Relaxed structures from a DFT study of interstitial H at the Ga core of the 30° Shockley partial in GaP (F-43m)

They can include metastable forms and reference structures, such as a clean host or a free molecule. Learned potentials proposed many of the starting structures, and made any amorphous part.

The defect in the dipole's cell (Ga288HP288, charge +1), relaxed in r2SCAN:
577
Lattice="20.6184 -18.908 0.9328 19.5518 18.908 -0.8187 0 0 15.4207" pbc="T T T"
P 12.026 9.024 -0.321
Ga 27.621 9.83 -0.277
P 16.533 5.895 -0.172
Ga 25.437 6.676 -0.201
P 18.741 9.033 -0.151
P 25.41 9.031 -0.202
Ga 14.27 9.81 -0.209
P 14.302 12.175 -0.172
Ga 16.595 3.539 -0.112
Ga 23.279 3.535 -0.098
P 23.22 5.891 -0.148
Ga 18.764 6.675 -0.143
Ga 20.968 9.816 -0.148
P 20.971 12.176 -0.111
Ga 16.544 12.965 -0.11
Ga 23.192 12.961 -0.141
P 23.215 15.32 -0.066
P 16.626 15.325 -0.008
Ga 18.859 16.134 0
P 12.47 -0.444 0.14
Ga 14.624 0.395 0.051
Ga 25.819 -2.744 0.218
Ga 12.491 -2.81 0.277
P 28.17 -6.674 0.39
P 30.439 -3.455 0.41
Ga 10.316 -6.06 0.451
Ga 30.409 -5.848 0.502
P 10.345 -3.746 0.457
P 8.07 -6.738 0.572
Ga 5.866 -2.79 0.691
P 5.909 -0.413 0.826
Ga 32.714 -2.696 0.858
Ga 3.762 0.424 0.933
P 39.652 -0.405 1.067
Ga 37.45 0.4 1.127
P 32.878 -0.351 1.232
P 4.061 2.773 1.158
Ga 6.33 3.541 1.221
P 6.385 5.904 1.321
Ga 33.168 3.607 1.441
P 33.202 5.955 1.476
Ga 8.64 6.657 1.503
P 9.215 -0.604 1.617
P 10.985 2.694 1.627
P 30.955 2.888 1.601
Ga 28.759 6.729 1.604
P 28.743 9.074 1.629
Ga 10.896 9.851 1.569
Ga 13.214 3.524 1.736
P 13.165 5.884 1.668
P 26.558 5.904 1.716
Ga 15.403 6.671 1.745
P 15.391 9.033 1.731
Ga 24.3 9.815 1.734
P 17.719 2.747 1.838
P 24.402 2.75 1.829
Ga 19.941 3.532 1.844
Ga 26.61 3.544 1.762
P 19.882 5.89 1.792
Ga 22.105 6.674 1.78
P 22.079 9.032 1.774
Ga 17.627 9.817 1.778
P 17.644 12.178 1.819
P 24.296 12.171 1.767
Ga 19.875 12.968 1.83
P 28.892 -0.39 1.865
Ga 24.524 0.393 1.922
P 19.931 15.329 1.919
Ga 22.155 16.131 1.893
P 15.645 -0.401 2.031
P 22.316 -0.402 1.962
Ga 11.305 0.371 1.995
Ga 17.853 0.392 1.986
P 18.016 -16.14 2.124
Ga 20.239 -15.343 2.092
P 20.227 -3.545 2.1
Ga 15.771 -2.76 2.129
Ga 22.447 -2.758 2.097
P 20.298 -12.982 2.166
Ga 15.865 -12.181 2.222
Ga 22.529 -12.198 2.176
P 15.868 -9.826 2.245
P 22.55 -9.835 2.202
Ga 24.784 -9.055 2.246
Ga 18.088 -9.045 2.203
P 18.065 -6.686 2.186
P 24.776 -6.691 2.217
Ga 20.286 -5.903 2.168
P 13.568 -3.563 2.221
P 26.971 -3.536 2.184
Ga 29.2 -2.706 2.241
Ga 30.944 0.632 2.23
Ga 13.611 -5.923 2.262
Ga 27.009 -5.899 2.286
Ga 9.191 -2.892 2.309
P 29.281 -9.867 2.395
Ga 11.419 -9.075 2.37
P 11.404 -6.726 2.399
P 31.539 -6.673 2.459
Ga 6.959 -5.961 2.513
P 6.976 -3.609 2.565
Ga 7.217 0.389 2.632
Ga 33.792 -5.915 2.668
P 33.848 -3.552 2.763
Ga 36.117 -2.775 2.844
P 2.738 -0.408 2.866
Ga 0.542 0.405 2.924
P 36.344 -0.416 3.035
Ga 34.153 0.367 3.131
P 7.5 2.709 3.136
P 34.251 2.756 3.326
Ga 32.098 6.724 3.423
Ga 9.78 3.442 3.48
Ga 29.886 3.702 3.538
P 9.775 5.833 3.461
P 29.858 6.022 3.534
P 12.017 9.041 3.522
Ga 12.014 6.659 3.567
Ga 25.442 6.691 3.645
P 25.416 9.045 3.65
Ga 14.261 9.824 3.644
Ga 27.633 9.835 3.575
P 14.349 2.738 3.704
P 27.723 2.766 3.682
Ga 16.586 3.527 3.749
Ga 23.28 3.538 3.748
P 16.529 5.886 3.686
P 23.226 5.895 3.703
Ga 18.761 6.671 3.715
P 18.744 9.031 3.705
Ga 20.972 9.818 3.708
P 14.281 12.194 3.676
P 20.985 12.18 3.744
Ga 16.526 12.97 3.746
Ga 23.209 12.969 3.714
Ga 27.79 0.387 3.796
P 21.068 2.747 3.778
P 16.578 15.331 3.841
P 23.264 15.334 3.787
P 18.995 -0.402 3.903
P 25.597 -0.399 3.886
Ga 14.471 0.389 3.931
Ga 21.197 0.392 3.877
Ga 18.82 16.132 3.854
P 21.336 -16.137 4.014
Ga 23.574 -15.341 4.025
P 23.575 -3.549 4.047
Ga 19.101 -2.759 4.015
P 12.229 -0.42 4.039
Ga 16.908 -15.346 4.067
P 16.963 -12.982 4.134
P 23.642 -12.98 4.107
Ga 19.185 -12.195 4.101
P 19.198 -9.833 4.128
Ga 21.425 -9.051 4.126
P 21.406 -6.69 4.105
Ga 16.95 -5.908 4.114
Ga 23.635 -5.909 4.126
P 16.893 -3.55 4.052
Ga 12.439 -2.773 4.137
Ga 25.798 -2.749 4.065
Ga 25.884 -12.202 4.171
P 25.915 -9.834 4.187
Ga 14.759 -9.051 4.184
P 14.737 -6.697 4.174
P 28.17 -6.668 4.24
P 30.449 -3.448 4.225
P 12.546 -9.843 4.266
Ga 28.158 -9.05 4.294
Ga 10.261 -5.902 4.315
Ga 30.411 -5.84 4.343
P 10.222 -3.512 4.328
P 8.062 -6.72 4.427
Ga 5.941 -2.79 4.541
P 6.191 -0.423 4.635
Ga 32.739 -2.726 4.689
Ga 31.011 0.633 4.709
Ga 3.945 0.397 4.754
P 39.585 -0.407 4.937
Ga 37.387 0.401 5.006
P 4.092 2.76 5.003
P 33.058 -0.407 5.076
Ga 6.349 3.53 5.062
P 6.395 5.897 5.164
Ga 33.187 3.614 5.273
P 33.208 5.959 5.331
Ga 8.645 6.657 5.35
P 30.988 2.874 5.416
Ga 10.895 9.857 5.421
P 10.943 2.671 5.506
P 13.151 5.873 5.522
Ga 28.754 6.741 5.484
P 28.742 9.083 5.493
Ga 13.193 3.503 5.599
Ga 26.589 3.571 5.583
P 19.886 5.888 5.646
P 26.549 5.923 5.567
Ga 15.394 6.666 5.597
Ga 22.108 6.671 5.633
P 15.386 9.031 5.578
P 22.08 9.028 5.63
Ga 17.624 9.814 5.629
Ga 24.3 9.808 5.592
P 24.292 12.163 5.629
P 29.052 -0.325 5.702
P 17.726 2.746 5.691
P 24.389 2.757 5.682
Ga 19.947 3.531 5.698
P 17.643 12.176 5.664
Ga 19.875 12.968 5.678
Ga 22.157 16.136 5.729
P 15.668 -0.407 5.828
P 22.285 -0.402 5.829
Ga 17.87 0.391 5.807
Ga 24.48 0.401 5.789
P 19.931 15.33 5.755
Ga 22.42 -2.758 5.941
P 18 -16.14 5.982
Ga 20.227 -15.341 5.95
P 20.292 -12.98 6.022
Ga 22.523 -12.192 6.033
P 18.062 -6.687 6.046
Ga 20.283 -5.906 6.027
P 13.574 -3.568 6.043
P 20.209 -3.548 5.957
P 26.973 -3.518 6.028
Ga 15.776 -2.764 5.97
Ga 29.204 -2.661 6.02
Ga 11.174 0.362 6.045
Ga 15.87 -12.178 6.076
P 15.868 -9.823 6.105
P 22.549 -9.83 6.057
Ga 24.785 -9.051 6.101
Ga 18.088 -9.045 6.061
P 24.778 -6.684 6.07
Ga 13.616 -5.926 6.103
Ga 27.012 -5.889 6.13
P 29.282 -9.868 6.245
Ga 11.419 -9.077 6.193
P 11.407 -6.73 6.191
P 31.531 -6.665 6.313
Ga 6.953 -5.973 6.38
Ga 9.16 -2.889 6.378
Ga 33.784 -5.911 6.533
P 6.953 -3.626 6.459
P 33.821 -3.545 6.642
Ga 36.092 -2.763 6.71
P 2.769 -0.401 6.654
Ga 0.566 0.405 6.728
Ga 7.085 0.408 6.687
P 36.274 -0.4 6.931
Ga 34.07 0.431 7.04
P 7.463 2.737 7.014
P 9.157 -0.597 7.064
P 34.238 2.791 7.19
Ga 9.757 3.461 7.349
P 9.767 5.846 7.319
Ga 32.091 6.731 7.276
Ga 29.895 3.602 7.37
P 29.874 5.956 7.381
Ga 12.011 6.66 7.42
P 12.02 9.04 7.371
Ga 27.622 9.83 7.434
Ga 27.827 0.493 7.539
P 27.692 2.824 7.515
P 16.534 5.895 7.538
Ga 25.437 6.677 7.51
P 25.411 9.032 7.51
Ga 14.265 9.82 7.495
P 14.292 12.188 7.524
P 14.372 2.74 7.556
P 21.065 2.744 7.639
Ga 16.596 3.539 7.599
Ga 23.279 3.536 7.609
P 23.22 5.892 7.563
Ga 18.765 6.674 7.568
P 18.742 9.033 7.559
Ga 20.969 9.815 7.562
P 20.972 12.175 7.599
Ga 16.537 12.969 7.594
Ga 23.193 12.959 7.569
P 23.216 15.319 7.643
P 25.64 -0.377 7.704
Ga 21.168 0.388 7.745
P 16.601 15.33 7.678
Ga 18.844 16.135 7.7
P 18.958 -0.4 7.769
Ga 14.625 0.395 7.762
P 21.343 -16.138 7.859
Ga 16.908 -15.341 7.928
Ga 23.582 -15.344 7.868
P 16.879 -3.545 7.912
P 23.542 -3.55 7.888
Ga 19.092 -2.756 7.878
Ga 25.737 -2.733 7.867
P 12.471 -0.444 7.851
P 16.962 -12.98 7.991
P 23.644 -12.983 7.954
Ga 19.185 -12.194 7.958
Ga 25.888 -12.214 8.019
P 19.2 -9.833 7.984
P 25.914 -9.842 8.04
Ga 21.426 -9.051 7.982
Ga 14.748 -9.048 8.04
P 14.722 -6.69 8.033
P 21.41 -6.69 7.962
Ga 16.94 -5.904 7.972
Ga 23.639 -5.911 7.98
Ga 12.493 -2.81 7.988
P 12.527 -9.822 8.122
Ga 28.157 -9.066 8.147
P 28.16 -6.681 8.087
P 30.438 -3.455 8.054
Ga 10.317 -6.06 8.162
Ga 30.39 -5.858 8.201
P 10.347 -3.746 8.168
P 8.071 -6.738 8.283
Ga 5.867 -2.79 8.401
P 5.91 -0.413 8.536
Ga 32.718 -2.675 8.569
Ga 3.762 0.424 8.642
P 39.649 -0.405 8.775
Ga 37.448 0.4 8.832
P 32.885 -0.342 8.94
P 4.061 2.773 8.868
Ga 6.33 3.54 8.932
P 6.386 5.904 9.031
Ga 33.168 3.608 9.148
P 33.201 5.955 9.186
Ga 8.64 6.655 9.213
P 9.215 -0.604 9.328
P 10.985 2.695 9.336
P 30.952 2.892 9.31
Ga 28.759 6.731 9.318
P 28.744 9.075 9.341
Ga 10.899 9.844 9.273
Ga 28.841 -2.537 9.406
Ga 13.213 3.527 9.444
P 13.163 5.889 9.371
P 26.557 5.909 9.431
P 15.389 9.037 9.434
Ga 24.301 9.813 9.447
P 28.844 -0.265 9.53
P 17.721 2.747 9.549
P 24.398 2.755 9.541
Ga 26.604 3.551 9.48
P 19.883 5.889 9.503
Ga 15.402 6.674 9.452
Ga 22.106 6.673 9.492
P 22.08 9.031 9.486
Ga 17.626 9.819 9.485
P 17.642 12.181 9.522
P 24.296 12.17 9.479
Ga 19.873 12.969 9.537
Ga 24.513 0.401 9.628
Ga 19.943 3.532 9.556
P 19.925 15.33 9.619
Ga 22.151 16.131 9.598
P 15.647 -0.401 9.742
P 22.31 -0.401 9.674
Ga 11.305 0.372 9.705
Ga 17.855 0.392 9.698
P 18.014 -16.14 9.832
Ga 20.238 -15.343 9.801
P 20.223 -3.545 9.814
Ga 15.774 -2.759 9.842
Ga 22.439 -2.755 9.815
P 20.297 -12.983 9.876
Ga 15.866 -12.181 9.932
Ga 22.528 -12.2 9.887
P 22.548 -9.837 9.913
Ga 18.088 -9.045 9.914
P 18.065 -6.687 9.897
P 24.773 -6.694 9.93
Ga 20.286 -5.904 9.881
P 13.57 -3.563 9.933
P 26.845 -3.56 9.863
Ga 30.963 0.634 9.937
P 15.867 -9.826 9.955
Ga 24.782 -9.061 9.957
Ga 13.611 -5.922 9.974
Ga 27.016 -5.932 9.988
Ga 9.191 -2.892 10.02
P 29.281 -9.868 10.104
Ga 11.419 -9.075 10.082
P 11.404 -6.726 10.11
P 31.545 -6.674 10.158
Ga 6.958 -5.961 10.223
P 6.976 -3.609 10.275
Ga 7.217 0.389 10.343
Ga 33.802 -5.916 10.377
P 33.855 -3.549 10.473
Ga 36.128 -2.773 10.548
P 2.737 -0.408 10.575
Ga 0.541 0.405 10.632
P 36.349 -0.416 10.745
Ga 34.163 0.373 10.843
P 7.5 2.709 10.847
H 30.299 -3.09 10.993
P 34.252 2.759 11.034
Ga 32.098 6.722 11.134
Ga 9.779 3.441 11.19
P 9.775 5.832 11.172
P 29.859 6.019 11.247
P 12.019 9.036 11.231
Ga 29.89 3.698 11.253
Ga 12.015 6.655 11.274
Ga 27.632 9.834 11.287
P 14.349 2.74 11.413
P 27.725 2.766 11.4
P 16.528 5.888 11.394
P 23.227 5.894 11.417
Ga 18.76 6.672 11.424
Ga 25.443 6.687 11.364
P 18.742 9.032 11.413
P 25.416 9.042 11.364
Ga 14.263 9.819 11.352
Ga 20.971 9.819 11.417
P 14.289 12.189 11.383
Ga 23.207 12.97 11.423
Ga 27.769 0.391 11.537
P 21.07 2.746 11.492
Ga 16.585 3.528 11.458
Ga 23.282 3.536 11.467
P 20.983 12.181 11.453
Ga 16.533 12.97 11.454
P 16.589 15.332 11.548
P 23.261 15.335 11.494
P 18.998 -0.402 11.617
P 25.584 -0.392 11.6
Ga 14.471 0.39 11.641
Ga 21.2 0.391 11.596
Ga 18.828 16.131 11.56
P 21.335 -16.137 11.724
Ga 23.574 -15.341 11.735
Ga 19.106 -2.758 11.734
P 12.229 -0.419 11.75
Ga 16.91 -15.345 11.777
P 16.963 -12.982 11.844
P 23.642 -12.981 11.818
Ga 19.186 -12.195 11.811
P 19.199 -9.833 11.838
Ga 21.426 -9.05 11.837
P 21.409 -6.689 11.817
Ga 16.951 -5.907 11.826
Ga 23.639 -5.911 11.844
P 23.576 -3.55 11.764
P 16.896 -3.55 11.766
Ga 12.438 -2.773 11.848
Ga 25.788 -2.728 11.812
Ga 25.884 -12.205 11.882
P 25.915 -9.836 11.899
Ga 14.759 -9.052 11.895
P 14.737 -6.698 11.885
P 12.546 -9.845 11.977
Ga 28.159 -9.059 12.006
P 28.177 -6.672 11.957
Ga 10.261 -5.903 12.026
P 10.221 -3.512 12.038
P 8.062 -6.72 12.138
Ga 30.453 -5.964 12.098
Ga 5.939 -2.79 12.25
P 30.67 -3.594 12.279
P 6.189 -0.423 12.345
Ga 31.01 0.613 12.421
Ga 32.905 -2.734 12.483
Ga 3.944 0.396 12.464
P 39.588 -0.407 12.648
Ga 37.391 0.402 12.72
P 4.091 2.759 12.714
P 33.075 -0.401 12.794
Ga 6.348 3.528 12.772
P 6.394 5.895 12.875
Ga 33.189 3.609 12.987
P 33.208 5.955 13.042
P 30.992 2.859 13.127
Ga 8.643 6.653 13.062
P 10.942 2.671 13.216
P 13.151 5.871 13.232
Ga 28.754 6.738 13.198
P 28.742 9.08 13.204
Ga 10.908 9.817 13.151
Ga 13.192 3.502 13.309
Ga 26.6 3.55 13.318
P 26.554 5.908 13.285
Ga 15.393 6.664 13.307
Ga 22.107 6.672 13.344
P 15.386 9.029 13.289
P 22.078 9.029 13.34
Ga 17.624 9.814 13.339
Ga 24.298 9.809 13.303
P 24.29 12.164 13.339
P 29.06 -0.346 13.413
P 17.725 2.747 13.401
P 24.394 2.752 13.399
Ga 19.946 3.532 13.41
P 19.884 5.889 13.356
P 17.645 12.176 13.375
Ga 19.876 12.969 13.389
Ga 22.158 16.136 13.439
P 15.668 -0.406 13.538
P 22.292 -0.405 13.547
Ga 17.87 0.392 13.519
Ga 24.488 0.397 13.525
P 19.932 15.331 13.466
P 18.001 -16.139 13.692
Ga 20.228 -15.341 13.66
P 20.293 -12.98 13.732
Ga 22.524 -12.191 13.743
Ga 20.285 -5.905 13.74
P 20.223 -3.546 13.675
P 26.994 -3.523 13.745
Ga 15.775 -2.764 13.681
Ga 22.441 -2.76 13.675
Ga 15.87 -12.18 13.787
P 15.869 -9.825 13.815
P 22.55 -9.829 13.768
Ga 24.787 -9.05 13.815
Ga 18.088 -9.044 13.772
P 18.064 -6.686 13.757
P 24.785 -6.683 13.784
Ga 13.616 -5.926 13.813
P 13.573 -3.568 13.754
Ga 11.173 0.362 13.755
Ga 11.419 -9.079 13.904
P 11.407 -6.731 13.901
Ga 27.023 -5.894 13.857
Ga 29.213 -2.659 13.86
P 29.283 -9.873 13.96
P 31.56 -6.718 14.064
Ga 6.952 -5.972 14.09
Ga 9.158 -2.889 14.088
P 6.951 -3.625 14.169
Ga 33.811 -5.933 14.253
P 33.911 -3.569 14.409
Ga 36.15 -2.765 14.444
P 2.77 -0.401 14.365
Ga 0.568 0.405 14.44
Ga 7.083 0.407 14.397
P 36.282 -0.399 14.645
P 7.462 2.736 14.724
P 9.156 -0.597 14.774
Ga 34.075 0.432 14.769
P 34.242 2.792 14.904
P 9.767 5.843 15.031
Ga 32.09 6.727 14.987
Ga 9.755 3.46 15.06
Ga 29.895 3.59 15.084
P 29.875 5.948 15.09
Ga 12.014 6.649 15.138
P 27.71 2.773 15.24
Ga 27.872 0.423 15.317
P 14.371 2.74 15.266
P 21.065 2.744 15.349
P 25.661 -0.392 15.427
P 18.958 -0.4 15.479
Ga 21.17 0.387 15.459
P 21.343 -16.137 15.57
Ga 16.91 -15.34 15.641
Ga 23.582 -15.344 15.578
P 16.879 -3.545 15.622
P 23.592 -3.544 15.613
Ga 19.094 -2.757 15.588
P 16.964 -12.979 15.702
P 23.645 -12.982 15.664
Ga 19.186 -12.193 15.669
Ga 25.889 -12.212 15.73
P 19.202 -9.832 15.694
Ga 21.429 -9.048 15.693
P 14.722 -6.691 15.743
P 21.415 -6.687 15.671
Ga 16.94 -5.904 15.682
Ga 23.644 -5.904 15.695
P 12.527 -9.825 15.832
P 25.917 -9.841 15.752
Ga 14.748 -9.049 15.751
Ga 28.159 -9.057 15.86
